Calculated properties

According to r²SCAN, the (11-20) surface of Al2AsSb (R3m) (8.4 Å film) has a surface energy of 0.7 J/m². At the MACE-MPA-0 (machine-learned potential) level, the (001) pyrite-type NiS$_{2}$ surface (No. 205) (8.3 Å thin film) shows a surface energy of 0.2 J/m². At the PBEsol level, the (010) TiNbAl$_{6}$ surface (No. 12) (9.6 Å thin film) (remark: doubtful: it includes the strain energy of another functional's geometry) shows a surface energy of 2.2 J/m². According to PET-MAD-S 1.6 (machine-learned potential), the (010) AlBNAs surface (No. 8) (3.9 Å thin film) has a surface energy of 1.7 J/m².